Relaxed structures from a DFT study of interstitial H near the interface of Al2O3 on cation-terminated In0.5Ga0.5As(001)

They can include metastable forms and reference structures, such as a clean host or a free molecule. Learned potentials proposed many of the starting structures, and made any amorphous part.

A periodic cell (Al58As48Ga28H3In28O98, charge -1), relaxed in HSE06:
263
Lattice="11.849 0 0 0 11.7451 0 0.4268 0.5867 31.418" pbc="T T T"
In 6.5 5.659 0.029
In 0.498 0.121 0.084
Ga 9.076 3.149 0.073
O 7.858 10.602 0.132
Ga 2.666 3.323 0.242
In 11.413 6.625 0.273
In 6.134 0.072 0.47
Ga 2.918 9.179 0.846
Ga 8.96 9.287 0.842
As 4.395 4.746 1.522
As 10.258 4.717 1.649
As 7.65 1.826 1.655
As 1.692 1.686 1.836
As 1.544 7.484 1.82
As 7.529 7.477 1.752
As 10.554 10.786 1.872
As 4.434 10.632 2.013
In 0.052 3.235 3.121
In 5.939 3.281 3.085
Ga 9.033 0.381 3.218
Ga 3.109 6.096 3.184
Ga 8.895 6.085 3.241
In 6.009 8.973 3.296
In 0.088 9.131 3.314
Ga 3.019 0.356 3.402
As 1.698 4.646 4.624
As 7.648 10.554 4.616
As 4.481 1.808 4.714
As 10.327 1.847 4.709
As 7.532 4.644 4.691
As 4.348 7.595 4.729
As 10.312 7.585 4.666
As 1.69 10.556 4.791
In 6.053 0.256 6.131
In 0.11 6.139 6.107
Ga 8.971 9.088 6.13
In 11.901 0.321 6.169
Ga 3.053 3.228 6.156
Ga 8.939 3.24 6.182
In 5.989 6.145 6.177
Ga 3.037 9.084 6.227
As 7.604 1.739 7.63
As 1.683 1.766 7.621
As 4.404 4.676 7.64
As 10.349 4.701 7.6
As 1.659 7.599 7.635
As 7.593 7.643 7.609
As 4.44 10.562 7.62
As 10.322 10.555 7.609
Ga 3.053 0.279 9.077
Ga 8.973 0.278 9.098
In 6.013 3.211 9.108
In 11.928 3.23 9.097
Ga 3.036 6.135 9.098
Ga 8.986 6.173 9.062
In 6 9.088 9.115
In 11.902 9.078 9.088
As 7.631 4.709 10.527
As 1.658 10.555 10.515
As 4.42 1.733 10.552
As 10.342 1.752 10.555
As 1.665 4.698 10.57
As 4.413 7.58 10.552
As 10.341 7.595 10.571
As 7.599 10.56 10.558
In 6.046 0.312 12.05
In 11.939 0.277 12.024
Ga 3.046 3.208 12.001
Ga 8.999 3.263 12.02
In 6.043 6.144 12.042
Ga 2.987 9.036 11.962
Ga 8.949 9.067 12.011
In 11.936 6.145 12.094
As 4.382 10.502 13.345
As 10.303 10.549 13.435
As 1.672 1.769 13.467
As 7.627 1.84 13.486
As 4.444 4.643 13.455
As 1.661 7.648 13.545
As 7.627 7.604 13.525
As 10.373 4.651 13.567
Ga 3.068 11.976 14.797
Ga 8.989 0.314 14.891
Ga 3.044 6.062 14.916
In 5.966 9.128 14.874
In 5.97 3.203 15.031
Ga 9.044 6.169 15.045
In 11.758 9.036 14.99
In 12.006 3.212 15.087
As 1.595 10.621 16.246
As 4.483 7.542 16.345
As 7.389 10.812 16.261
As 4.505 1.463 16.352
As 10.412 1.579 16.498
As 7.688 4.567 16.499
As 1.776 4.717 16.515
As 10.364 7.572 16.633
Ga 8.707 9.162 17.402
Ga 2.966 9.064 17.505
Ga 3.053 2.92 17.61
In 6.428 6.456 17.754
In 0.472 0.436 18.04
Ga 8.799 2.733 17.976
In 11.243 5.061 18.058
O 1.688 7.708 18.221
In 6.062 0.353 18.282
H 2.26 6.931 18.441
O 7.361 8.184 18.354
O 1.627 2.101 18.619
O 7.804 1.412 18.933
O 4.312 3.359 18.952
O 3.151 9.992 19.01
H 9.46 3.567 19.12
O 8.765 10.152 19.081
O 3.429 6.1 19.517
O 4.387 0.732 19.638
Al 0.944 8.265 19.721
Al 7.274 9.3 19.734
O 5.866 10.343 19.738
O 0.79 4.59 19.84
Al 4.6 4.861 19.772
O 6.098 5.841 19.766
O 11.345 9.205 19.804
O 11.673 11.665 19.95
Al 1.209 2.93 20.121
Al 10.17 10.616 20.092
Al 4.138 10.8 20.151
Al 4.418 2.273 20.58
Al 8.037 1.476 20.74
O 11.889 7.048 20.694
O 11.503 2.453 20.838
O 6.317 2.248 20.914
O 2.283 8.331 20.895
Al 3.184 6.86 21.027
O 9.601 0.494 21.09
O 2.654 2.913 21.136
O 7.235 8.21 21.181
Al 0.552 5.509 21.268
Al 6.25 6.711 21.33
O 4.784 4.07 21.37
O 8.618 3.101 21.508
Al 10.928 8.403 21.455
O 9.55 9.62 21.469
Al 11.461 0.782 21.574
O 3.247 10.647 21.8
Al 10.349 3.278 21.944
Al 6.784 3.705 21.909
O 2.219 5.687 22.009
O 4.629 6.97 21.998
O 7.387 11.97 21.951
O 4.355 1.232 22.198
O 10.989 4.931 22.203
O 6.993 5.458 22.347
O 1.266 0.924 22.389
Al 3.134 4.093 22.441
Al 2.171 9.295 22.398
O 9.852 7.423 22.511
Al 8.446 8.595 22.527
O 0.344 9.129 22.511
Al 6.029 1.13 22.62
Al 9.015 11.499 22.792
Al 2.912 12.139 22.806
O 10.891 11.477 23.026
O 11.046 2.405 23.31
O 6.58 2.731 23.367
Al 10.311 6.03 23.465
O 1.637 3.774 23.601
O 2.883 8.118 23.578
O 4.198 4.78 23.704
O 8.544 9.993 23.698
Al 1.047 2.086 23.774
Al 3.817 6.581 23.791
Al 11.853 10.285 23.827
O 7.582 7.717 23.864
O 8.895 1.172 23.958
Al 7.329 6.001 24.034
O 1.823 10.356 24.054
O 8.99 5.201 24.251
O 6.214 0.498 24.394
O 2.821 1.314 24.354
O 11.768 6.381 24.427
Al 7.394 1.794 24.589
Al 1.204 5.126 24.718
O 5.259 6.832 24.765
Al 10.342 1.72 24.917
Al 2.417 8.986 25.049
Al 8.18 8.971 25.119
O 12.119 1.47 25.236
O 2.643 5.967 25.242
O 11.046 9.595 25.232
Al 5.064 4.724 25.252
O 6.828 4.834 25.254
O 6.365 9.586 25.423
O 9.485 7.609 25.564
Al 8.559 4.173 25.731
Al 11.412 7.8 25.692
O 10.257 3.392 25.823
Al 3.718 1.512 25.874
Al 5.406 8.191 25.897
Al 6.11 11.274 25.872
O 4.635 3.087 25.973
O 7.863 2.549 26.051
O 1.261 8.336 26.183
O 3.733 8.793 26.186
O 9.775 0.539 26.306
O 1.051 4.339 26.308
O 4.611 11.871 26.553
O 8.613 9.74 26.701
Al 10.307 10.542 26.693
Al 0.77 1.078 26.837
O 4.535 5.405 26.916
Al 2.631 5.142 27.01
O 11.152 6.603 27.049
O 2.42 1.523 27.121
Al 11.45 3.692 27.104
Al 9.388 6.693 27.061
O 6.584 7.512 27.09
O 12.12 11.208 27.063
O 6.977 12.09 27.234
O 8.721 5.094 27.264
Al 8.482 1.335 27.388
Al 2.617 8.135 27.566
Al 4.855 3.711 27.736
O 11.585 2.095 27.883
O 1.936 6.495 27.97
Al 7.649 8.88 28.037
Al 5.602 6.376 28.127
O 3.105 3.85 28.208
O 10.845 9.485 28.206
Al 12.128 6.242 28.44
O 4.18 7.614 28.384
Al 5.436 12.172 28.36
O 4.922 2.147 28.484
O 8.729 2.724 28.532
O 6.255 4.667 28.481
O 8.876 7.504 28.474
O 6.087 9.74 28.461
Al 0.395 10.432 28.605
Al 7.99 4.274 28.724
O 11.774 4.53 28.69
O 1.988 9.56 28.668
Al 3.094 1.993 28.756
O 9.261 12.122 28.863
O 3.733 11.94 29.143
Al 10.645 1.389 29.249
Al 5.205 8.597 29.422
Al 10.009 8.512 29.454
O 8.47 9.557 29.504
O 11.463 7.222 29.675
Al 3.048 10.507 29.749
O 11.802 11.772 29.729
O 6.169 7.138 29.758
Al 8.079 11.206 29.785
O 6.524 12.073 29.845
O 1.73 2.151 29.917
Al 0.65 3.558 30.021
O 8.305 4.789 30.445
O 10.897 2.697 30.553
O 4.187 9.405 30.575
H 4.134 3.262 30.686
O 1.497 4.66 31.076
O 10.443 8.812 31.183
O 2.161 10.8 31.236

A periodic cell (Al58As48Ga28H3In28O98, charge -1), relaxed in HSE06:
263
Lattice="11.849 0 0 0 11.7451 0 0.4268 0.5867 31.418" pbc="T T T"
In 6.517 5.637 0.033
In 0.486 0.116 0.07
Ga 9.092 3.139 0.081
O 7.867 10.595 0.117
Ga 2.665 3.311 0.234
In 11.426 6.617 0.269
In 6.145 0.067 0.455
Ga 2.923 9.181 0.849
Ga 8.968 9.28 0.83
As 4.399 4.737 1.519
As 10.268 4.715 1.649
As 7.655 1.819 1.654
As 7.537 7.472 1.747
As 1.688 1.679 1.828
As 1.551 7.482 1.82
As 10.555 10.779 1.87
As 4.443 10.636 2.007
In 0.059 3.232 3.118
In 5.942 3.276 3.081
Ga 9.036 0.376 3.216
Ga 3.118 6.095 3.178
Ga 8.903 6.084 3.237
In 6.015 8.973 3.285
In 0.092 9.127 3.31
Ga 3.023 0.358 3.391
As 1.702 4.648 4.619
As 7.649 10.553 4.615
As 4.482 1.808 4.712
As 10.328 1.848 4.703
As 7.537 4.643 4.684
As 4.351 7.602 4.722
As 10.316 7.583 4.666
As 1.694 10.559 4.781
In 6.055 0.257 6.128
Ga 3.055 3.231 6.149
In 0.117 6.139 6.106
Ga 8.974 9.088 6.125
In 11.906 0.324 6.158
Ga 8.941 3.241 6.177
In 5.997 6.152 6.161
Ga 3.04 9.093 6.22
As 7.603 1.745 7.629
As 1.683 1.771 7.614
As 4.407 4.689 7.621
As 10.354 4.698 7.598
As 1.659 7.613 7.63
As 7.595 7.644 7.604
As 4.438 10.571 7.621
As 10.324 10.561 7.597
Ga 3.051 0.294 9.076
Ga 8.976 0.278 9.087
In 6.007 3.228 9.093
In 11.928 3.224 9.099
Ga 3.045 6.152 9.078
Ga 8.994 6.177 9.053
In 6.001 9.093 9.108
In 11.899 9.091 9.084
As 4.406 1.768 10.546
As 1.673 4.716 10.544
As 7.638 4.71 10.514
As 4.414 7.587 10.547
As 1.654 10.57 10.516
As 7.603 10.566 10.546
As 10.35 1.735 10.559
As 10.336 7.608 10.564
In 6.048 0.34 12.008
Ga 8.994 3.247 12.004
Ga 3.038 3.253 12
In 6.074 6.168 12.025
Ga 2.988 9.051 11.952
Ga 8.94 9.07 12.014
In 11.94 0.269 12.056
In 11.958 6.165 12.061
As 4.377 10.549 13.299
As 4.483 4.668 13.445
As 1.643 1.836 13.477
As 7.623 1.83 13.48
As 10.354 4.696 13.506
As 7.611 7.636 13.54
As 1.641 7.679 13.54
As 10.309 10.514 13.462
Ga 3.048 12.002 14.745
Ga 8.972 0.291 14.884
Ga 3.169 6.212 14.85
In 5.965 9.223 14.861
In 6.008 3.231 15.047
Ga 9.056 6.18 15.041
In 11.832 3.195 15.067
In 11.71 8.982 15.073
As 1.994 4.488 16.225
As 1.544 10.699 16.191
As 4.582 1.378 16.298
As 4.475 7.702 16.345
As 7.469 10.758 16.326
As 10.354 1.566 16.507
As 7.738 4.592 16.46
As 10.405 7.413 16.706
Ga 8.719 9.016 17.469
Ga 2.813 9.095 17.467
Ga 3.128 2.718 17.62
In 6.301 6.341 17.743
H 4.924 5.056 17.848
In 0.422 0.459 18.029
Ga 8.848 2.831 17.985
O 1.523 7.878 18.175
In 1.596 5.84 18.289
O 7.304 8.105 18.345
In 6.09 12.071 18.322
O 1.597 2.123 18.593
O 7.827 1.496 18.928
O 4.212 3.205 19.032
H 9.617 3.681 19.032
O 2.724 9.97 19.12
O 8.711 10.088 19.131
O 4.345 0.646 19.632
Al 4.678 4.823 19.582
O 3.332 5.998 19.567
Al 1.19 8.652 19.714
Al 7.178 9.228 19.711
O 5.687 10.19 19.653
O 0.807 4.648 19.816
O 11.416 9.317 19.839
O 6.095 5.901 19.855
O 11.622 11.754 19.932
Al 1.193 2.95 20.107
Al 10.15 10.634 20.106
Al 3.989 10.727 20.127
Al 4.371 2.227 20.595
O 12.052 7.152 20.649
Al 8.031 1.503 20.75
O 11.495 2.511 20.826
O 6.284 2.209 20.908
O 2.42 8.338 20.984
O 9.588 0.517 21.109
Al 3.194 6.812 21.086
O 2.608 2.905 21.159
O 7.228 8.227 21.211
O 4.782 4.073 21.311
Al 0.53 5.589 21.266
Al 6.25 6.719 21.396
Al 11.012 8.425 21.416
O 8.591 3.121 21.487
O 9.602 9.638 21.497
Al 11.433 0.834 21.596
O 3.222 10.653 21.824
Al 10.32 3.315 21.924
Al 6.679 3.718 21.891
O 7.372 11.946 21.923
O 2.196 5.672 22.04
O 4.623 6.953 22.06
O 4.332 1.23 22.201
O 10.988 4.963 22.178
O 1.249 0.924 22.395
Al 3.138 4.091 22.432
O 6.98 5.442 22.387
O 9.909 7.435 22.479
Al 8.49 8.596 22.513
O 0.395 9.152 22.522
Al 2.216 9.282 22.479
Al 6.017 1.111 22.6
Al 9.008 11.488 22.787
Al 2.893 12.143 22.819
O 10.885 11.493 23.05
O 11.029 2.401 23.272
O 6.549 2.72 23.349
Al 10.325 6.053 23.468
O 1.639 3.77 23.618
O 4.21 4.764 23.704
O 2.906 8.117 23.66
O 8.544 9.988 23.701
Al 1.043 2.095 23.77
Al 3.831 6.571 23.828
Al 11.865 10.298 23.832
O 8.871 1.174 23.941
O 7.617 7.698 23.852
Al 7.357 5.985 24.045
O 1.84 10.364 24.103
O 9.017 5.196 24.253
O 6.205 0.485 24.379
O 2.815 1.317 24.359
O 11.788 6.381 24.43
Al 7.372 1.798 24.575
Al 1.216 5.119 24.727
O 5.275 6.813 24.798
Al 10.334 1.697 24.888
Al 2.427 9.003 25.11
Al 8.186 8.957 25.113
O 12.111 1.466 25.222
O 11.062 9.583 25.23
Al 5.081 4.711 25.256
O 6.848 4.817 25.261
O 2.661 5.942 25.264
O 6.367 9.566 25.424
O 9.501 7.594 25.562
Al 8.575 4.153 25.725
Al 11.428 7.793 25.699
O 10.261 3.368 25.807
Al 3.72 1.505 25.872
Al 5.411 8.179 25.924
Al 6.108 11.259 25.856
O 7.862 2.532 26.046
O 4.649 3.072 25.975
O 1.27 8.326 26.221
O 3.745 8.789 26.238
O 9.776 0.517 26.281
O 1.052 4.33 26.316
O 4.611 11.857 26.543
O 8.619 9.718 26.7
Al 10.311 10.525 26.688
Al 0.767 1.07 26.824
O 4.552 5.385 26.931
Al 2.641 5.123 27.019
O 11.164 6.588 27.048
O 2.419 1.512 27.116
Al 11.446 3.679 27.096
Al 9.402 6.674 27.057
O 6.593 7.495 27.107
O 12.125 11.2 27.059
O 6.976 12.071 27.22
O 8.745 5.069 27.263
Al 8.486 1.307 27.365
Al 2.623 8.113 27.602
Al 4.869 3.693 27.738
O 11.585 2.083 27.875
O 1.945 6.47 27.988
Al 7.659 8.856 28.038
Al 5.617 6.353 28.142
O 3.115 3.829 28.21
O 10.851 9.473 28.204
Al 5.437 12.154 28.35
Al 12.133 6.221 28.441
O 4.188 7.585 28.414
O 4.928 2.128 28.482
O 8.777 2.695 28.524
O 6.279 4.639 28.486
O 8.89 7.483 28.471
O 6.098 9.72 28.471
Al 0.393 10.431 28.606
Al 3.097 1.976 28.749
Al 8.018 4.245 28.721
O 11.767 4.512 28.689
O 1.985 9.547 28.687
O 9.256 12.088 28.835
O 3.736 11.923 29.134
Al 10.614 1.396 29.23
Al 5.217 8.579 29.436
Al 10.02 8.495 29.45
O 8.477 9.531 29.509
O 11.469 7.206 29.675
O 11.785 11.773 29.723
O 6.186 7.121 29.769
Al 3.052 10.497 29.754
Al 8.078 11.181 29.77
O 6.528 12.06 29.834
O 1.736 2.139 29.915
Al 0.651 3.541 30.014
O 8.321 4.764 30.443
O 10.899 2.684 30.555
O 4.195 9.398 30.581
H 4.143 3.257 30.685
O 1.497 4.648 31.067
O 10.458 8.805 31.179
O 2.167 10.802 31.239
